Computed values

Li₂MgCdN₂ in No. 160 by LDA → calculated bandgap energy 0.53 eV